Computed values

Ta2C (space group P-3m1), F trapped at a vacancy of C, F next to 6 Ta / RPBE on rescaled r2SCAN geometries (remark: not checked against measurements) / interstitial F–vacancy binding energy without zero-point correction (positive = attractive): 1.08 eV / F–vacancy binding energy (relative to interstitial F, positive for attraction, with r2SCAN ZPE correction): 1.14 eV